Within r2SCAN, monoclinic Ni9CaSi3 (C2/m) is found to have a hyperbolic window width of 0.00 eV and an absorptive part ε_2 of the interband dielectric function averaged from 800 to 2500 nm of 50. orthorhombic Os8Y3B6 (Fmmm) was studied in r2SCAN, where its hyperbolic window width equals 0.00 eV and its absorptive part ε_2 of the interband dielectric function averaged from 800 to 2500 nm equals 46. rhombohedral InZn3La4 (R-3m) was studied in r2SCAN, where its hyperbolic window width equals 0.00 eV and its absorptive part ε_2 of the interband dielectric function averaged from 800 to 2500 nm equals 34. orthorhombic Nb3AsN (Cmcm) was studied in r2SCAN, where its hyperbolic window width equals 0.00 eV and its absorptive part ε_2 of the interband dielectric function averaged from 800 to 2500 nm equals 52. Within r2SCAN, tetragonal GaRu4Y5 (P4/mmm) is found to have a hyperbolic window width of 0.00 eV and an absorptive part ε_2 of the interband dielectric function averaged from 800 to 2500 nm of 16. Within r2SCAN, rhombohedral ZnCu3Mg2 (R-3m) is found to have a hyperbolic window width of 0.00 eV and an absorptive part ε_2 of the interband dielectric function averaged from 800 to 2500 nm of 29. hexagonal SnGa2 (P63/mmc) was studied in r2SCAN, where its hyperbolic window width equals 0.00 eV and its absorptive part ε_2 of the interband dielectric function averaged from 800 to 2500 nm equals 98. Within r2SCAN, monoclinic Ag9Zr (C2/m) is found to have a hyperbolic window width of 0.00 eV and an absorptive part ε_2 of the interband dielectric function averaged from 800 to 2500 nm of 41.